Calculated properties

## a-InGaZnO (In:Ga:Zn = 1:1:2), O atom (bonded to 1 In and 3 Zn; 3.09 Å from the defect) at an O vacancy holding two H (charge +2; as one H on metal and a hydroxyl; the missing O was bonded to 2 In and 2 Zn; nearest metals In at 2.0 Å, Zn at 2.5 Å, In at 2.8 Å, Zn at 3.1 Å and Zn at 3.5 Å)
r²SCAN results
remark: such values missed their lab check; a learned potential made the glass
¹⁷O NMR quadrupolar coupling parameter C_Q: -3.20 MHz
quadrupole asymmetry parameter η: 0.12

## amorphous InGaZnO4 of low density (5.24 g/cm³), O atom (bonded to 2 In and 1 Ga; 2.79 Å from the defect) at an O vacancy holding two H (charge +2; as one H on metal and a hydroxyl; the missing O was bonded to 2 Ga and 2 Zn; nearest metals Ga at 1.8 Å, Ga at 1.9 Å, Zn at 2.6 Å, Zn at 3.4 Å and Zn at 3.6 Å)
HSE06 on r²SCAN geometries results
remark: such values missed their lab check; a learned potential made the glass; includes a lasting rearrangement of the glass
¹⁷O NMR quadrupolar coupling parameter C_Q: 5.08 MHz

## a-InGaZnO (In:Ga:Zn = 5:1:6), O atom (bonded to 2 In and 2 Zn; 3.07 Å from the defect) at an O vacancy holding one H (charge -1; as H on metal; the missing O was bonded to 2 In and 2 Zn; nearest metals In at 1.6 Å, In at 1.9 Å, In at 2.5 Å, Zn at 2.5 Å and Zn at 2.8 Å)
r²SCAN results
remark: such values missed their lab check; a learned potential made the glass; it may ionize in a larger cell; metals trap two of the electrons, and in HSE06 such forms are almost never as stable as charge +1; includes a lasting rearrangement of the glass; the sign means little, as η is near 1
¹⁷O NMR quadrupolar coupling parameter C_Q: -2.70 MHz
quadrupole asymmetry parameter η: 0.99

## amorphous In-Zn oxide (In:Zn = 2:1), O atom (bonded to 2 In and 2 Zn; 2.77 Å from the defect) at interstitial H (charge -1; as H on metal; nearest metals Zn at 1.6 Å, In at 2.1 Å, In at 3.1 Å, In at 3.6 Å and Zn at 3.6 Å)
HSE06 on r²SCAN geometries results
remark: such values missed their lab check; a learned potential made the glass; usually not the lowest form at this charge; the sign means little, as η is near 1
¹⁷O NMR quadrupolar coupling parameter C_Q: 1.27 MHz

## a-In-Zn-O (cation ratio In:Zn = 1:3), O atom (bonded to 2 In and 2 Zn; 2.94 Å from the defect) at an O vacancy (charge 0; the missing O was bonded to 1 In and 3 Zn; nearest metals Zn at 1.7 Å, Zn at 1.8 Å, In at 2.0 Å, Zn at 2.4 Å and In at 3.3 Å)
HSE06 on r²SCAN geometries results
remark: such values missed their lab check; a learned potential made the glass
¹⁷O NMR quadrupolar coupling parameter C_Q: 1.58 MHz

## a-In-Zn-O (cation ratio In:Zn = 1:5), O atom (bonded to 5 Zn at 1.98 to 2.38 Å), no defects, quench #1
r²SCAN with semicore states results
remark: such values missed their lab check; a learned potential made the glass
¹⁷O NMR quadrupolar coupling parameter C_Q: -1.96 MHz

## amorphous In-Ga oxide (In:Ga = 2:1), O atom (bonded to 3 In and 1 Ga; 2.60 Å from the defect) at an O vacancy holding one H (charge +1; as H on metal; the missing O was bonded to 3 In and 1 Ga; nearest metals In at 2.1 Å, Ga at 2.1 Å, In at 2.4 Å, In at 2.6 Å and In at 3.3 Å)
r²SCAN results
remark: such values missed their lab check; a learned potential made the glass
¹⁷O NMR quadrupolar coupling parameter C_Q: -2.89 MHz
quadrupole asymmetry parameter η: 0.55

## amorphous In-Ga-Zn oxide (In:Ga:Zn = 1:3:2), O atom (bonded to 1 In, 1 Ga and 2 Zn; to 1 In, 1 Ga and 1 Zn without the defect; 3.08 Å from the defect) at an O vacancy (charge 0; the missing O was bonded to 1 In and 2 Ga; nearest metals Ga at 1.5 Å, Ga at 1.6 Å, In at 2.7 Å, Zn at 3.3 Å and In at 3.5 Å)
r²SCAN results
remark: such values missed their lab check; a learned potential made the glass
¹⁷O NMR quadrupolar coupling parameter C_Q: -2.92 MHz
quadrupole asymmetry parameter η: 0.47

## amorphous In-Ga-Zn oxide (In:Ga:Zn = 2:2:1), O atom (bonded to 2 Ga and 1 Zn at 1.82 to 1.98 Å), defect-free, quenched sample 4
LAK on r²SCAN geometries results
remark: such values missed their lab check; a learned potential made the glass
¹⁷O NMR quadrupolar coupling parameter C_Q: 4.74 MHz

## a-In-Ga-O (cation ratio In:Ga = 1:2), O atom (bonded to 1 In and 2 Ga at 1.80 to 2.14 Å), no defects, quench #2
HSE06 on r²SCAN geometries results
remark: such values missed their lab check; a learned potential made the glass
¹⁷O NMR quadrupolar coupling parameter C_Q: 5.32 MHz

## a-InGaZnO (In:Ga:Zn = 10:1:1), O atom (bonded to 3 In and 1 Zn; 2.80 Å from the defect) at interstitial H (charge +1; as a hydroxyl; nearest metals Zn at 2.2 Å, In at 2.6 Å, In at 2.7 Å, In at 2.8 Å and In at 2.9 Å)
HSE06 on r²SCAN geometries results
remark: such values missed their lab check; a learned potential made the glass
¹⁷O NMR quadrupolar coupling parameter C_Q: -2.38 MHz

## a-InGaZnO (In:Ga:Zn = 2:1:3), O atom (bonded to 3 In and 1 Zn; 2.68 Å from the defect) at an O vacancy holding one H (charge -1; as H on metal; the missing O was bonded to 2 In and 1 Zn; nearest metals Zn at 1.8 Å, In at 2.1 Å, In at 2.3 Å, In at 3.3 Å and In at 3.4 Å)
r²SCAN results
remark: such values missed their lab check; a learned potential made the glass; metals trap two of the electrons, and in HSE06 such forms are almost never as stable as charge +1; includes a lasting rearrangement of the glass
¹⁷O NMR quadrupolar coupling parameter C_Q: 1.40 MHz
quadrupole asymmetry parameter η: 0.35

## a-InGaZnO (In:Ga:Zn = 1:1:4), O atom (bonded to 1 In and 3 Zn; 3.15 Å from the defect) at an O vacancy holding one H (charge -1; as H on metal; the missing O was bonded to 4 Zn; nearest metals Zn at 1.9 Å, Zn at 2.1 Å, Zn at 2.1 Å, Zn at 2.8 Å and Zn at 3.0 Å)
LAK on r²SCAN geometries results
remark: such values missed their lab check; a learned potential made the glass; it may ionize in a larger cell; metals trap two of the electrons, and in HSE06 such forms are almost never as stable as charge +1; the sign means little, as η is near 1
¹⁷O NMR quadrupolar coupling parameter C_Q: -3.41 MHz

## Ga$_2$O$_3$ in the amorphous phase, O atom (bonded to 3 Ga; 1.59 Å from the defect) at interstitial H (charge -1; as a hydroxyl; nearest metals Ga at 2.5 Å, Ga at 2.5 Å, Ga at 2.8 Å, Ga at 3.0 Å and Ga at 3.0 Å)
LAK on r²SCAN geometries results
remark: such values missed their lab check; a learned potential made the glass; metals trap two of the electrons, and in HSE06 such forms are almost never as stable as charge +1; includes a lasting rearrangement of the glass
¹⁷O NMR quadrupolar coupling parameter C_Q: 2.14 MHz

## amorphous In2O3, O atom (bonded to 4 In; 2.73 Å from the defect) at an O vacancy holding two H (charge 0; as two H on metals; the missing O was bonded to 4 In; nearest metals In at 2.0 Å, In at 2.2 Å, In at 2.3 Å, In at 2.6 Å and In at 3.7 Å)
r²SCAN results
remark: such values missed their lab check; a learned potential made the glass
¹⁷O NMR quadrupolar coupling parameter C_Q: 3.12 MHz
quadrupole asymmetry parameter η: 0.61

## amorphous In-Ga-Zn oxide (In:Ga:Zn = 4:2:3), O atom (bonded to 1 In and 2 Zn; to 1 In and 3 Zn without the defect; 2.92 Å from the defect) at an O vacancy holding one H (charge +1; as H on metal; the missing O was bonded to 3 In and 1 Zn; nearest metals In at 2.1 Å, In at 2.3 Å, Zn at 2.3 Å, In at 2.4 Å and Zn at 3.2 Å)
HSE06 on r²SCAN geometries results
remark: such values missed their lab check; a learned potential made the glass
¹⁷O NMR quadrupolar coupling parameter C_Q: 4.44 MHz

## a-InGaZnO (In:Ga:Zn = 1:2:1), O atom (bonded to 3 Ga at 1.85 to 1.90 Å) (the higher in coupling of 2 such), no defects, quench #4
r²SCAN with semicore states results
remark: such values missed their lab check; a learned potential made the glass
¹⁷O NMR quadrupolar coupling parameter C_Q: 6.22 MHz

## a-Ga-Zn-O (cation ratio Ga:Zn = 1:2), O atom (bonded to 2 Ga and 1 Zn at 1.86 to 2.00 Å), no defects, quench #1
r²SCAN with semicore states results
remark: such values missed their lab check; a learned potential made the glass
¹⁷O NMR quadrupolar coupling parameter C_Q: 5.02 MHz

## a-InGaZnO (In:Ga:Zn = 2:1:2), O atom (bonded to 1 In and 2 Zn; 3.94 Å from the defect) at an O vacancy (charge 0; the missing O was bonded to 1 In, 1 Ga and 1 Zn; nearest metals Ga at 1.5 Å, Zn at 1.6 Å, In at 2.2 Å, Zn at 3.3 Å and Zn at 3.4 Å)
r²SCAN results
remark: such values missed their lab check; a learned potential made the glass
¹⁷O NMR quadrupolar coupling parameter C_Q: 3.84 MHz
quadrupole asymmetry parameter η: 0.62

## amorphous In-Ga-Zn oxide (In:Ga:Zn = 1:3:6), O atom (bonded to 2 Ga and 1 Zn; 3.30 Å from the defect) at interstitial H (charge +1; as a hydroxyl; nearest metals Ga at 2.4 Å, Zn at 2.4 Å, Zn at 2.6 Å, Ga at 3.2 Å and Zn at 3.4 Å)
r²SCAN results
remark: such values missed their lab check; a learned potential made the glass
¹⁷O NMR quadrupolar coupling parameter C_Q: 5.38 MHz
quadrupole asymmetry parameter η: 0.32

## a-InGaZnO (In:Ga:Zn = 2:1:1), O atom (bonded to 3 In at 2.02 to 2.14 Å), no defects, quench #2
LAK on r²SCAN geometries results
remark: such values missed their lab check; a learned potential made the glass; the sign means little, as η is near 1
¹⁷O NMR quadrupolar coupling parameter C_Q: 4.95 MHz

## a-Ga-Zn-O (cation ratio Ga:Zn = 1:5), O atom (bonded to 3 Zn; 3.54 Å from the defect) at interstitial H (charge +1; as a hydroxyl; nearest metals Ga at 2.3 Å, Zn at 2.6 Å, Ga at 2.7 Å, Zn at 2.9 Å and Zn at 3.1 Å)
HSE06 on r²SCAN geometries results
remark: such values missed their lab check; a learned potential made the glass
¹⁷O NMR quadrupolar coupling parameter C_Q: 4.45 MHz

## amorphous In-Ga-Zn oxide (In:Ga:Zn = 2:3:1), O atom (bonded to 2 Ga and 1 Zn; 3.03 Å from the defect) at an O vacancy holding one H (charge +1; as H on metal; the missing O was bonded to 1 In and 2 Ga; nearest metals Ga at 2.0 Å, In at 2.0 Å, Ga at 2.4 Å, Ga at 3.5 Å and Zn at 3.5 Å)
HSE06 on r²SCAN geometries results
remark: such values missed their lab check; a learned potential made the glass
¹⁷O NMR quadrupolar coupling parameter C_Q: 5.56 MHz

## amorphous In-Ga oxide (In:Ga = 1:5), O atom (bonded to 3 Ga; 3.50 Å from the defect) at an O vacancy holding two H (charge +2; as one H on metal and a hydroxyl; the missing O was bonded to 1 In and 3 Ga; nearest metals Ga at 1.9 Å, Ga at 2.2 Å, Ga at 2.3 Å, In at 2.5 Å and Ga at 3.6 Å)
HSE06 on r²SCAN geometries results
remark: such values missed their lab check; a learned potential made the glass
¹⁷O NMR quadrupolar coupling parameter C_Q: 4.25 MHz

## a-InGaZnO (In:Ga:Zn = 3:1:1), O atom (bonded to 2 In and 1 Ga; 2.29 Å from the defect) at an O vacancy holding two H (charge +2; as one H on metal and a hydroxyl; the missing O was bonded to 2 In and 2 Zn; nearest metals In at 2.0 Å, Zn at 2.2 Å, In at 2.4 Å, Zn at 2.7 Å and Zn at 3.1 Å)
LAK on r²SCAN geometries results
remark: such values missed their lab check; a learned potential made the glass; the sign means little, as η is near 1
¹⁷O NMR quadrupolar coupling parameter C_Q: -1.92 MHz

## amorphous In-Ga oxide (In:Ga = 1:1), O atom (bonded to 2 In and 1 Ga at 1.82 to 2.11 Å), defect-free, quenched sample 4
LAK on r²SCAN geometries results
remark: such values missed their lab check; a learned potential made the glass
¹⁷O NMR quadrupolar coupling parameter C_Q: 3.86 MHz

## a-InGaZnO (In:Ga:Zn = 5:1:3), O atom (bonded to 2 In and 2 Zn at 2.06 to 2.14 Å), no defects, quench #4
HSE06 on r²SCAN geometries results
remark: such values missed their lab check; a learned potential made the glass
¹⁷O NMR quadrupolar coupling parameter C_Q: -1.97 MHz